First-principles data

Within ωB97M-V//r2SCAN+rVV10, the reaction AlI2* + F* + HI(g) → AlI3* + HF(g) at a top Al atom (originally bonded to 5 F) on α-AlF3(01-12), 5c site (1.92 nm² supercell) (remark: not checked against measurements; a state may be metastable) is found to have a reaction energy of ligand uptake of 1.67 eV.